DFT results

At the optB88-vdW level, CaWO<sub>4</sub> (calcium wolframate) (space group I4<sub>1</sub>/a, No. 88) shows a calculated energy band gap of 3.86 eV.

According to DFT-HSE06, Sc3CuIn3Si2 (space group P-62m) has a calculated energy band gap of 0.00 eV.

At the r2SCANh level, ScInPbCl<sub>6</sub> (space group P312, No. 149) (at the lattice parameters of ScInPbBr<sub>6</sub>) shows a calculated energy band gap of 4.55 eV.

According to DFT-HSE06, FeCoGa<sub>2</sub> (space group C2/m, No. 12) (remark: doubtful: it relaxed to a cell whose proportions differ from the given one's by over 8%) has a calculated energy band gap of 0.00 eV.